DFT results

[DFT (r2SCAN)] Zr4FeRh (space group I422): interband ε2 (3 eV) = 16, interband ε2 (5 eV) = 9.5
[DFT (r2SCAN)] ScCuGe (space group P6̄2m, No. 189): interband ε2 (0.5 eV) = 19, interband ε2 (0.75 eV) = 23, interband ε2 (1 eV) = 26, interband ε2 (1.25 eV) = 27, interband ε2 (1.5 eV) = 23, interband ε2 (2 eV) = 19